Sr2CoO4 (space group I4/mmm) by DFT-PBEsol (remark: the magnetic order is undecided) -> largest local moment 1.50 Bohr magnetons, magnetization 0.27 T, Fermi-level spin polarization magnitude 78 %, energy of the lowest non-ferromagnetic order relative to the ferromagnetic state 0.0 meV per magnetic atom
orthorhombic CoMoP (space group Pnma, No. 62) by DFT (r2SCAN) -> largest local moment 0.38 Bohr magnetons, magnetization 0.04 T, Fermi-level spin polarization magnitude 38 %, energy of the lowest non-ferromagnetic order relative to the ferromagnetic state 3 meV per magnetic atom
tetragonal RuBaKO4 (space group P4/nmm, No. 129) by r²SCAN+rVV10 -> largest local moment 1.26 Bohr magnetons, magnetization 0.00 T, energy of the lowest non-ferromagnetic order relative to the ferromagnetic state -84 meV per magnetic atom
LiRuO3 (space group P6322) by DFT (r2SCAN) -> largest local moment 1.20 Bohr magnetons, magnetization 0.00 T, Fermi-level spin polarization magnitude 0.0 %, energy of the lowest non-ferromagnetic order relative to the ferromagnetic state -181 meV per magnetic atom
orthorhombic Ni2CoMn3As3 (space group Imm2, No. 44) by DFT (r2SCAN) -> largest local moment 3.68 Bohr magnetons, magnetization 0.98 T, Fermi-level spin polarization magnitude 84 %, energy of the lowest non-ferromagnetic order relative to the ferromagnetic state 114 meV per magnetic atom
monoclinic CrAlLi2S4 (space group P2/m, No. 10) by DFT-PBE -> largest local moment 2.61 Bohr magnetons, magnetization 0.00 T, energy of the lowest non-ferromagnetic order relative to the ferromagnetic state -23.4 meV per magnetic atom
monoclinic V2RuO6 (space group P21, No. 4) by DFT (r2SCAN) -> largest local moment 0.65 Bohr magnetons, magnetization 0.00 T, Fermi-level spin polarization magnitude 100 %, energy of the lowest non-ferromagnetic order relative to the ferromagnetic state -231 meV per magnetic atom
tetragonal Co4Mn2Sc3Sb5 (space group P-4, No. 81) by DFT (r2SCAN) -> largest local moment 3.96 Bohr magnetons, magnetization 0.21 T, Fermi-level spin polarization magnitude 58 %, energy of the lowest non-ferromagnetic order relative to the ferromagnetic state 13 meV per magnetic atom
CsKFe2Se4 (space group C2) by DFT (r2SCAN) -> largest local moment 3.36 Bohr magnetons, magnetization 0.00 T, energy of the lowest non-ferromagnetic order relative to the ferromagnetic state -553 meV per magnetic atom
trigonal RuFe4KO8 (space group P-31m, No. 162) by r²SCAN+U -> largest local moment 3.58 Bohr magnetons, magnetization 0.07 T, energy of the lowest non-ferromagnetic order relative to the ferromagnetic state -235.9 meV per magnetic atom
Co4O3(AsO4)2 (space group P-1) by r²SCAN+U -> largest local moment 2.78 Bohr magnetons, magnetization 0.00 T, energy of the lowest non-ferromagnetic order relative to the ferromagnetic state -226 meV per magnetic atom
CaMoO3 (space group P-1) by r²SCAN+U -> largest local moment 1.09 Bohr magnetons, magnetization 0.00 T, energy of the lowest non-ferromagnetic order relative to the ferromagnetic state -9 meV per magnetic atom